Calculated properties

compound; space group; system; method; remark; minimum optical phonon frequency ω_min at the Γ point (imaginary modes negative) [cm^-1]
potassium tungsten fluoride K2WF6; #189; -; PBEsol; -; -287.5
C10H12N2; #9; at p = 1 GPa; rVV10; doubtful: the cell isn't fully relaxed; 27.26